Calculated properties

Formula	Symmetry	System	Functional	Remark	Result
4H-SiC	-	Au_Si, Si_h site, net magnetic moment 2 μB when the charge is -1 and 1 μB when it is -2	r2SCAN	-	mass-weighted displacement ΔQ between the charge states (-1/-2) 1.07 amu^½ Å; largest displacement of an atom between the charge states (-1/-2) 0.06 Å
tetragonal SnO	-	Li_Sn	HSE06	-	distance from the Li atom to its nearest neighbour, O (charge -1) 2.01 Å; displacement of the Li atom from the lattice site (charge -1) 0.70 Å
C	Fd-3m	under a constant hydrostatic tension of 2 GPa, in tension along [111], other stresses relaxed, stress and strain counted from the hydrostatic state	r2SCAN	-	volume change (at 1% tensile strain) 0.9 %; volume change (at 2.5% tensile strain) 2.3 %; volume change (at 5% tensile strain) 4.6 %; volume change (at 7.5% tensile strain) 6.9 %; volume change (at 10% tensile strain) 9.3 %; volume change (at 12.5% tensile strain) 11.5 %
the reaction SiCl2SiCl3* → SiCl3* + SiCl2* on Si-terminated TaSi2(10-12)	-	-	r²SCAN+rVV10//rev-vdW-DF2	not checked against measurements	reaction energy (each species adsorbed separately) -0.34 eV